DFT results

Cd2Zn3S3Se2 [R-3m]
functional: DFT (r2SCAN)
electronic density of states near the Fermi level (within about 0.2 eV): 0.109 states/eV per atom

Hf₄TiV [Amm2, no. 38]
functional: DFT (PBEsol)
ΔEf: 0.14 eV per atom

CaLa2Zn6 [P6/mmm]
functional: mBEEF
remark: doubtful: it includes the strain energy of another functional's geometry
ΔEf: -0.34 eV per atom

TiRu2Si [Fm-3m], +0.5% uniaxial strain along [110]
functional: TM
mean atomic volume: 13.2 A^3/atom

Co6CuAu [P2/m]
functional: EAM (force field)
remark: without LO-TO splitting
ω_max(Γ): 289 1/cm

L12 CoPt₃, under biaxial strain of +2% in the (110) plane, other dimensions fixed
functional: DFT (r2SCAN)
remark: doubtful: the cells may be in different spin or electronic states, so their differences needn't come from the stated change
mean in-plane stress σ∥ (positive = tensile): 10.48 GPa

Cd₈SeTe₇ [Pmm2, no. 25], lattice parameters set to Hg₈SeTe₇ values
functional: MACE-MPA-0 (machine-learned potential)
shear modulus (VRH average): 12.30 GPa
E_Hill: 32.72 GPa
VRH Poisson's ratio: 0.331
speed of sound (longitudinal, polycrystalline): 3.014 km s⁻¹
polycrystalline shear wave velocity: 1.516 km s⁻¹
θD from the mean sound velocity: 152.9 K

C₇H₉NO₆S [P-1, no. 2], P = 1 GPa
functional: r2SCAN+D3(BJ)
lowest zone-center optical phonon frequency (negative if imaginary): 53.93 1/cm